regular Sn-Al bond with added F near the interface of amorphous Al2O3 on SnO(001), within SnO, 0.7 Å from interface no. 1; TASK (remark: one site in one model; shallow levels aren't counted; the passivant doesn't stay bonded at the defect); lowest-energy charge state over the entire SnO bandgap -1 e